Computed values

Crystal; Case; Method; Remark; Result
one Mg atom filling a monovacancy 2.1 Å beneath the Cu(111) surface; -; rev-vdW-DF2; -; "Mg height above the topmost atoms of the clean surface -1.98 Å; off-center displacement of Mg 0.07 Å; Mg–Cu NN distance 2.58 Å; QTAIM charge of Mg 1.50 e; maximum host-atom displacement Δr_max 0.13 Å"
amorphous InGaZnO4; "O atom (bonded to 1 Ga and 2 Zn; 3.88 Å from the defect) at an O vacancy holding two H (charge 0; as two H on metals; the missing O was bonded to 2 In and 1 Zn; nearest metals In at 2.0 Å, In at 2.4 Å, Zn at 3.2 Å, Ga at 3.3 Å and Ga at 3.6 Å)"; LAK on r²SCAN geometries; "such values missed their lab check; a learned potential made the glass"; ¹⁷O NMR quadrupolar coupling parameter C_Q 4.26 MHz
the reaction Rh(CH2CHCH2)(CO)2(g) + 5/2 chd(g) → Rh(s) + 5/2 C6H6(g) + CH3CHCH2(g) + 2 CO(g) + 2 H2(g); chd: 1,3-cyclohexadiene; RPBE//rev-vdW-DF2; this method missed its lab check, putting depositions too far uphill; "electronic energy change of the reaction, ΔE 0.10 eV; thermodynamic driving force as ΔG of reaction at 200 °C, each gas at 1 bar -2.80 eV; thermodynamic driving force as ΔG of reaction at 300 °C, each gas at 1 bar -3.30 eV; thermodynamic driving force as ΔG of reaction at 400 °C, each gas at 1 bar -3.81 eV"
amorphous HfO2 on amorphous Al2O3; "Al atom (bonded to 4 O at 1.81 to 2.04 Å; 1.5 Å from the defect's centre; 1.0 Å into the amorphous Al2O3 from the interface) at an O vacancy (charge 0; 1.0 Å into the amorphous Al2O3 from the interface) in a stack"; HSE06 ΔSCF; "atoms' shifts narrowly missed their lab check; one small model of the interface; the frozen core made Al's shifts 12% off in test molecules"; Al 2p core-level shift (CLS) referenced to the same atom in the defect-free cell -0.82 eV
hydroxylated α-Al2O3(0001), with 15.3 bridging OH per nm²; C atom (bonded to 3 H and Al) of intact adsorbed AlMe, coverage 0.73 per nm²; PBEsol ΔSCF on r²SCAN+rVV10 geometries; "not checked against measurements; at best metastable, as a reacted form is lower; a bond of the surface opens"; core-level C 1s binding-energy shift (relative to C bonded to 3 H and Al in gaseous AlMe) -2.63 eV
gaseous ZnEt(NHtBu)⁻; doublet, anion of: (tert-butylamido)(ethyl)zinc; ωB97X-D3(BJ); the ion is at best metastable; zero-point energy correction 5.460 eV
two H trapped at one O vacancy in amorphous In–Ga–Zn–O with an In:Ga:Zn cation ratio of 10:1:1; averaged over sites; hybrid DFT (HSE06); "a learned potential made the glass; not checked against measurements; in r2SCAN it would probably ionise first at some sites; a larger cell would probably lower r2SCAN's barrier at most sites"; metal-to-oxygen transfer barrier for one of two metal-bound H (lowest single hop, giving M–H and OH, charge state 0) 1.46 eV
a-InGaZnO (In:Ga:Zn = 1:1:4); "Zn atom (neighbours O at 1.95, 1.97 and 2.01 Å; nearest metal Zn at 3.08 Å; 1.95 Å from the defect) with the most spin in its sphere at an O vacancy (charge +1; the missing O was bonded to 3 Zn; nearest metals Zn at 1.9 Å, Zn at 1.9 Å, Zn at 2.5 Å, Zn at 3.0 Å and Zn at 3.0 Å)"; LAK on r²SCAN geometries; "not checked against measurements; a learned potential made the glass; it may ionize in a larger cell; the isotropic part lacks core polarization; this form is never the stable one in HSE06"; "isotropic part of the ⁶⁷Zn hyperfine interaction 274 MHz; principal ⁶⁷Zn hyperfine coupling constant of smallest magnitude 264 MHz; intermediate-magnitude principal component of the zinc-67 hyperfine interaction 266 MHz; zinc-67 principal hyperfine parameter A of largest magnitude 291 MHz"
gas-phase dissociative electron attachment e⁻ + Hacnac → CH3C(O)CHC(CH3)NH⁻ + CH3; parent molecule: 4-methylamino-3-penten-2-one; PBE0-D3(BJ)//ωB97X-D3(BJ); not checked against measurements; 0 K thermochemical threshold energy 1.09 eV
CH₂C(O)O* + O* -> CHC(O)O* + OH* on Ru (101̄5); -; optB88-vdW//rev-vdW-DF2; not checked against measurements; Δ_rE for separately adsorbed species 0.45 eV
H-free a-SiO_xC_y with 9 at.% C (cell composition Si₄₂C₁₀O₆₄); reaction Si-O + NH3 → Si-NH2 + H-O of one molecule with one Si-O bond, a single typical 1.61 Å bond between the attacked Si (bound to 4 O) and the leaving O (bound to 2 Si, bond angle 122°); r²SCAN+rVV10; the glass is a bond-switching model; "theoretical Γ-point band gap of the cell before the molecule is introduced 5.06 eV; theoretical cell bandgap at the Γ point with the molecule adjacent, prior to reaction 4.98 eV; theoretical HOMO–LUMO gap of the transition-state cell at Γ 4.34 eV; theoretical cell bandgap at the Γ point after the reaction 4.62 eV"
the reaction Al(C2H5)Cl* → AlCl* + C2H5* on Al-terminated γ-TiAl(110); -; harmonic transition-state theory on rev-vdW-DF2; this method missed its lab check on barriers; "200 °C forward rate constant, log10(k/s⁻¹) 8.2; 300 °C forward rate constant, log10(k/s⁻¹) 8.9; 400 °C forward rate constant, log10(k/s⁻¹) 9.4; log10 of the backward rate constant in site⁻¹ s⁻¹ at 300 °C and unit coverages 11.6"
NH₂/H-terminated Si(100)-(2×1) (one of each per dimer, all NH₂ on one side of the row); etch step (*Si)2(*SiH)Si(NH2) + HF(g) → (*Si)2(*SiH)SiF + NH3(g) (HF replacing NH2), simulation cell of 1.18 nm²; r²SCAN+rVV10; its k-points omit Γ, so the gap may be too wide; "slab valence band maximum (VBM) including surface states, relative to vacuum, before reaction -4.54 eV; vacuum-aligned LUMO level of the starting slab -3.02 eV; E_HOMO − E_vac of the slab (after the step, any gaseous product desorbed) -4.74 eV; lowest unoccupied energy level of the slab relative to vacuum after the reaction step and removal of any gaseous product -3.20 eV"
a-SiO₂ slab with 4.1 surface OH per nm²; "reaction O-H* + Ru(EtCp)2 → O-Ru(EtCp)* + EtCpH (Ru(EtCp)2 = bis(ethylcyclopentadienyl)ruthenium) at a full inhibitor layer of dichlorodimethylsilane (bound by SiMe2Cl2 + H* → SiC2H6Cl* + HCl; 2.8 per nm²), supercell area 1.45 nm², p_gas = 10 Pa"; transition-state theory on optB88-vdW//r²SCAN+rVV10; "not checked against measurements; one patch of a glass that a learned potential made; the slab has a lower form; with estimated vibrations"; "Arrhenius activation energy of the reaction from the adsorbed state at 250 °C 2.14 eV; log10 of the surface reaction rate constant relative to the adsorbed state, k in s⁻¹, T = 250 °C -9.6; log10 of the rate constant of the reverse reaction in s⁻¹ at 250 °C 9.1; E_A (Arrhenius) for volatile product desorption at 250 °C 0.83 eV; log10 k in s⁻¹ for the product desorption step at 250 °C 9.8; log10 of the reactive sticking coefficient at 250 °C -20.9"
reaction Mo(N(CH3)2)4* + H* → Mo(N(CH3)2)3* + HN(CH3)2* on Mo(110); -; optB88-vdW//rev-vdW-DF2; this method puts whole depositions too far uphill; Δ_rE for separately adsorbed species -0.86 eV
S substituting for Ti at the coincidence interface of C54 TiSi2(001) with Ti-terminated TiN(111); most stable site, one solute atom per 1.38 nm², matched at 7:19 surface cells, rotated by 4.2°, TiN strained by -3.1% and -3.6%, with a the shortest axis and c the longest; DFT (r2SCAN); "an idealized interface, with no sites tried inside the TiN; may not be fully relaxed; the host has moments that may be an artifact; the interface was relaxed in a higher electronic state"; "nearest Si neighbor distance of the S solute 2.31 Å; nearest Ti neighbor distance of the S solute 2.38 Å; nearest N neighbor distance of the S solute 3.13 Å; QTAIM charge of the S solute -1.28 e; m_Hirshfeld of the S solute 0.00 μ_B; Voronoi atomic volume of segregated S 17.0 Å³"